First-principles data

CuAg2SbSe4 in I-4, No. 82, using the Ag2CuPSe4 cell parameters; PBEsol; calculated band gap: 0.00 eV